DFT results

Compound & System & Functional & Remark & Activation barrier from the adsorbed reactant [eV] \\
\hline
SiH$_3$(a) → SiH$_2$(a) + H(a) on the Mo(110) facet & - & r2SCAN+rVV10//rev-vdW-DF2 & the same calculation in rev-vdW-DF2 missed its lab check & 0.09 \\
reaction Ru(Me-amd)2* → Ru(CH3NC(CH3)NCH2)(Me-amd)* + H* on Ru(0001) & Me-amd: N,N'-dimethylacetamidinate & RPBE//rev-vdW-DF2 & - & 0.57 \\